Zn(NH<sub>3</sub>)CO<sub>3</sub> (space group Pna2<sub>1</sub>, #33) by r2SCAN and r2SCAN+rVV10 (remark: signs depend on the cell's orientation) -> electro-optic coefficient r<sub>42</sub> -2.09 pm/V, electro-optic coefficient r<sub>33</sub> -1.87 pm/V, electro-optic coefficient r<sub>23</sub> -0.98 pm/V, electro-optic coefficient r<sub>13</sub> 0.47 pm/V, electro-optic coefficient r<sub>51</sub> -0.03 pm/V
monocarboaluminate (Ca<sub>4</sub>Al<sub>2</sub>(CO<sub>3</sub>)(OH)<sub>12</sub>·5H<sub>2</sub>O) by r2SCAN and r2SCAN+rVV10 (remark: signs depend on the cell's orientation) -> electro-optic coefficient r<sub>53</sub> 0.43 pm/V, electro-optic coefficient r<sub>11</sub> -0.32 pm/V, electro-optic coefficient r<sub>61</sub> -0.30 pm/V, electro-optic coefficient r<sub>12</sub> -0.27 pm/V, electro-optic coefficient r<sub>52</sub> -0.26 pm/V, electro-optic coefficient r<sub>22</sub> -0.22 pm/V
ε-InSe by r2SCAN and r2SCAN+rVV10 (remark: signs depend on the cell's orientation) -> electro-optic coefficient r<sub>22</sub> 3.17 pm/V
GaO (space group P4<sub>1</sub>2<sub>1</sub>2, #92) by DFT-r2SCAN (remark: signs depend on the cell's orientation) -> electro-optic coefficient r<sub>41</sub> -0.33 pm/V